Computed values

Formula & Space group & Functional & Formation energy [eV atom⁻¹] \\
\hline
Rb2HgZnP2 & Imm2 & r²SCAN+rVV10 & -0.45 \\
Ba2PCl & R-3m & r2SCAN & -1.97 \\